- aluminium nitride, Ru_Al defect, in its lowest form at each charge: DD-r2SCAN (remark: not checked against measurements) relaxation volume in charge state +1 with the Fermi level at the valence band maximum 3.5 Å^3, defect relaxation volume in charge state +1 at EF = E_CBM 10.5 Å^3, strain derivative of the defect formation energy, dE_f/dε, for biaxial tension in the (001) plane, q = +1, EF at the VBM -20 meV/%, strain coefficient of the formation energy for uniaxial stress along [100], tension positive, charge state q = +1, EF = VBM -7 meV/%
- wurtzite CdSe (P63mc), interstitial F, with the pure elements as reservoirs: HSE06 (remark: a lower state may be missing; not checked against measurements) defect formation energy at mid-gap -1.67 eV, thermodynamically stable charge state at EF = E_VBM + Eg/2 -1 e, E_form at the VBM (q = +1) -1.47 eV, E_form at the VBM (q = -1) -0.88 eV
- indium gallium oxide (amorphous, 3 In per 1 Ga), In atom (with a share of the trapped electrons; neighbours O at 2.04, 2.11 and 2.16 Å; nearest metal In at 2.84 Å; 3.18 Å from the defect) at interstitial H (charge -1; as a hydroxyl; nearest metals In at 2.6 Å, In at 2.6 Å, In at 2.7 Å, Ga at 2.8 Å and Ga at 2.9 Å): LAK ΔSCF on r2SCAN geometries (remark: not checked against measurements; a learned potential made the glass; it may ionize in a larger cell; metals trap two of the electrons, and in HSE06 such forms are almost never as stable as charge +1; without the cell's charged background, about 0.2 eV higher per unit of positive charge) In 3d core-level binding energy shift relative to the In average in the defect-free film -0.60 eV
- splitting of CH₂OH* into CH₂* and OH* on the Al₃Ta(110) surface with aluminum as the outermost layer: optB88-vdW//rev-vdW-DF2 (remark: the same calculation in rev-vdW-DF2 missed its lab check) barrier height from the adsorbed reactant to the transition state 0.66 eV